RaZn2As2 [I4/mmm]; r2SCAN+SOC; SOC-induced split-off energy of the valence band: 0.44 eV; valence-band spin splitting: 0.00 meV; valence-band linear Rashba/Dresselhaus spin-splitting coefficient: 0.00 eV Å; conduction-band spin splitting Δc: 0.00 meV; spin-splitting coefficient αCB: 0.00 eV Å
InGa2As3 [Cc]; r2SCAN+SOC; SOC-induced split-off energy of the valence band: 0.33 eV; valence-band spin splitting: 0.00 meV; valence-band linear Rashba/Dresselhaus spin-splitting coefficient: 0.13 eV Å; conduction-band spin splitting Δc: 0.00 meV
MgZnSe2 [Pmc21]; r2SCAN+SOC; SOC-induced split-off energy of the valence band: 0.37 eV; valence-band spin splitting: 0.00 meV; conduction-band spin splitting Δc: 0.00 meV
GaAlSb2 [P-4m2]; r2SCAN+SOC; SOC-induced split-off energy of the valence band: 0.68 eV; valence-band spin splitting: 0.00 meV; conduction-band spin splitting Δc: 7 meV; spin-splitting coefficient αCB: 0.39 eV Å
CoTh6Cl15 [Im-3m]; r2SCAN+SOC; SOC-induced split-off energy of the valence band: 0.34 eV; valence-band spin splitting: 0.00 meV; valence-band linear Rashba/Dresselhaus spin-splitting coefficient: 0.00 eV Å; conduction-band spin splitting Δc: 0.00 meV; spin-splitting coefficient αCB: 0.00 eV Å
SrCaTe2 [P4/mmm]; r2SCAN+SOC; SOC-induced split-off energy of the valence band: 0.86 eV; valence-band spin splitting: 0.00 meV; valence-band linear Rashba/Dresselhaus spin-splitting coefficient: 0.00 eV Å; conduction-band spin splitting Δc: 0.00 meV; spin-splitting coefficient αCB: 0.00 eV Å
TiTcIrSn [F-43m]; r2SCAN+SOC; SOC-induced split-off energy of the valence band: 0.009 eV; valence-band spin splitting: 15 meV; conduction-band spin splitting Δc: 0.00 meV
Tl4CdU3O12 [Im-3m]; r2SCAN+SOC; SOC-induced split-off energy of the valence band: 0.087 eV; valence-band spin splitting: 0.00 meV; valence-band linear Rashba/Dresselhaus spin-splitting coefficient: 0.00 eV Å; conduction-band spin splitting Δc: 0.00 meV; spin-splitting coefficient αCB: 0.00 eV Å
CaY2Se4 [P2/m]; r2SCAN+SOC; SOC-induced split-off energy of the valence band: 0.40 eV; valence-band spin splitting: 0.00 meV; valence-band linear Rashba/Dresselhaus spin-splitting coefficient: 0.00 eV Å; conduction-band spin splitting Δc: 0.00 meV; spin-splitting coefficient αCB: 0.00 eV Å
K2BrCl [R-3m]; r2SCAN+SOC; SOC-induced split-off energy of the valence band: 0.41 eV; valence-band spin splitting: 0.00 meV; valence-band linear Rashba/Dresselhaus spin-splitting coefficient: 0.00 eV Å; conduction-band spin splitting Δc: 0.00 meV; spin-splitting coefficient αCB: 0.00 eV Å
Li2Ba2SbP [P-6m2]; r2SCAN+SOC; SOC-induced split-off energy of the valence band: 0.42 eV; valence-band spin splitting: 0.00 meV; conduction-band spin splitting Δc: 0.00 meV
Sr2CaTeO6 [Fm-3m]; r2SCAN+SOC; SOC-induced split-off energy of the valence band: 0.018 eV; valence-band spin splitting: 0.00 meV; valence-band linear Rashba/Dresselhaus spin-splitting coefficient: 0.00 eV Å; conduction-band spin splitting Δc: 0.00 meV; spin-splitting coefficient αCB: 0.00 eV Å
Be3P2 [P42/nmc]; r2SCAN+SOC; SOC-induced split-off energy of the valence band: 0.061 eV; valence-band spin splitting: 0.00 meV; valence-band linear Rashba/Dresselhaus spin-splitting coefficient: 0.00 eV Å; conduction-band spin splitting Δc: 0.00 meV; spin-splitting coefficient αCB: 0.00 eV Å
FrPaO3 [Pm-3m]; r2SCAN+SOC; SOC-induced split-off energy of the valence band: 1.64 eV; valence-band spin splitting: 0.00 meV; valence-band linear Rashba/Dresselhaus spin-splitting coefficient: 0.00 eV Å; conduction-band spin splitting Δc: 0.00 meV; spin-splitting coefficient αCB: 0.00 eV Å
AgScZrSe4 [Imma]; r2SCAN+SOC; SOC-induced split-off energy of the valence band: 0.31 eV; valence-band spin splitting: 0.00 meV; valence-band linear Rashba/Dresselhaus spin-splitting coefficient: 0.00 eV Å; conduction-band spin splitting Δc: 0.00 meV; spin-splitting coefficient αCB: 0.00 eV Å
cubic perovskite CsCaCl3 [Pm-3m]; r2SCAN+SOC; SOC-induced split-off energy of the valence band: 0.063 eV; valence-band spin splitting: 0.00 meV; valence-band linear Rashba/Dresselhaus spin-splitting coefficient: 0.00 eV Å; conduction-band spin splitting Δc: 0.00 meV; spin-splitting coefficient αCB: 0.00 eV Å
MgH2Cl2 [C2/m]; r2SCAN+SOC; SOC-induced split-off energy of the valence band: 0.13 eV; valence-band spin splitting: 0.00 meV; valence-band linear Rashba/Dresselhaus spin-splitting coefficient: 0.00 eV Å; conduction-band spin splitting Δc: 0.00 meV; spin-splitting coefficient αCB: 0.00 eV Å
HfSeS [C2/m]; r2SCAN+SOC; SOC-induced split-off energy of the valence band: 0.39 eV; valence-band spin splitting: 0.00 meV; valence-band linear Rashba/Dresselhaus spin-splitting coefficient: 0.00 eV Å; conduction-band spin splitting Δc: 0.00 meV; spin-splitting coefficient αCB: 0.00 eV Å
CsK2Bi [Fm-3m]; r2SCAN+SOC; SOC-induced split-off energy of the valence band: 1.51 eV; valence-band spin splitting: 0.00 meV; valence-band linear Rashba/Dresselhaus spin-splitting coefficient: 0.00 eV Å; conduction-band spin splitting Δc: 0.00 meV; spin-splitting coefficient αCB: 0.00 eV Å
Ba3AsN [P63/mmc]; r2SCAN+SOC; SOC-induced split-off energy of the valence band: 0.25 eV; valence-band spin splitting: 0.00 meV; valence-band linear Rashba/Dresselhaus spin-splitting coefficient: 0.00 eV Å; conduction-band spin splitting Δc: 0.00 meV; spin-splitting coefficient αCB: 0.00 eV Å
half-Heusler LiAlSn; r2SCAN+SOC; SOC-induced split-off energy of the valence band: 0.47 eV; valence-band spin splitting: 0.00 meV; conduction-band spin splitting Δc: 0.00 meV
HgCd3Te4 [I-42m]; r2SCAN+SOC; SOC-induced split-off energy of the valence band: 0.81 eV; valence-band spin splitting: 0.00 meV; conduction-band spin splitting Δc: 0.00 meV
Cs2RbTaTe4 [I-42m]; r2SCAN+SOC; SOC-induced split-off energy of the valence band: 0.41 eV; valence-band spin splitting: 0.00 meV; valence-band linear Rashba/Dresselhaus spin-splitting coefficient: 0.06 eV Å; conduction-band spin splitting Δc: 0.00 meV; spin-splitting coefficient αCB: 0.11 eV Å
K2TlVTe4 [I-42m]; r2SCAN+SOC; SOC-induced split-off energy of the valence band: 0.38 eV; valence-band spin splitting: 0.00 meV; valence-band linear Rashba/Dresselhaus spin-splitting coefficient: 0.11 eV Å; conduction-band spin splitting Δc: 0.00 meV